DFT results

According to PBEsol, SrCaSb4O12 (P-31m) has a crystal density of 5.320 g/cm3, a nearest-neighbor distance averaged over all atoms of 2.056 Å, a unit-cell parameter a of 5.288 Å, a c lattice constant of 10.40 Å and an average nearest-neighbor distance at the 6-coordinate Sr site of 2.539 Å.
At the PBEsol level, Si3As4 (I-43d) shows a crystal density of 4.450 g/cm3, a nearest-neighbor distance averaged over all atoms of 2.394 Å, a unit-cell parameter a of 8.306 Å and an average nearest-neighbor distance at the 3-coordinate As site of 2.394 Å.